formula; symmetry; system; theory; remark; result
GaAl2P3; P63mc; neutral P vacancy (next to 3 Al and 1 Ga), 36-atom cell; CAM-B3LYP; -; "calculated widest gap near the Fermi level 1.695 eV; calculated gap between filled and empty levels 0.000 eV; net spin moment of the cell 1 μB; largest spin moment on one atom 0.176 μB"
CsNa2RbS2; P4mm; Li(Na) defect, 1 out of 8; HSE06 hybrid DFT; -; "calculated widest gap near the Fermi level 3.385 eV; calculated gap between filled and empty levels 3.385 eV"
Li3NbO4; I-43m; S(O) defect (next to 3 Li and 3 Nb), 1 out of 16; GW (G0W0 from r2SCAN); -; "calculated widest gap near the Fermi level 5.402 eV; calculated gap between filled and empty levels 5.402 eV"
Ca2O7Ta2; Fd-3m; C(O) defect (next to 4 Ca), 1 out of 28; r2SCAN+rVV10; doubtful; calculated widest gap near the Fermi level 0.913 eV
CoIN2O2; Pnma; S(N) defect (site 1 of 2), 1 out of 16; DFT-LDA; -; "calculated widest gap near the Fermi level 0.267 eV; calculated gap between filled and empty levels 0.267 eV"
CdHgMg2Te4; Amm2; Bi(Te) defect (next to 1 Cd, 1 Hg and 2 Mg), 1 out of 16; DFT (PBEsol); -; "calculated widest gap near the Fermi level 0.505 eV; calculated gap between filled and empty levels 0.000 eV"
MgN8Sc6Sn; P-42m; -; GW (G0W0 from r2SCAN); -; "calculated widest gap near the Fermi level 2.951 eV; calculated gap between filled and empty levels 2.951 eV"
Ba2Nb2O7; Cmc21; Zr(Nb) defect (6-fold site), 1 out of 8; HSE06 hybrid DFT; -; "calculated widest gap near the Fermi level 1.797 eV; calculated gap between filled and empty levels 1.796 eV; net spin moment of the cell 1 μB; largest spin moment on one atom 0.532 μB"